compound; case; method; remark; energy gain per atom on clustering of isolated adatoms (positive if clustering is favourable) [eV]; E_detach (one atom to an isolated adatom) [eV]; formation energy per atom with respect to bulk metal [eV]
3-atom cluster of niobium on an α-cristobalite SiO2(101) slab terminated with 4.9 single silanols nm⁻²; best structure from the search, no reaction with the substrate; GGA-PBEsol; "the same calculation in r2SCAN+rVV10 missed its lab check; may include a change of the surface itself; rests on an intact structure that is metastable against reacting with the surface"; 3.10; 4.41; 3.56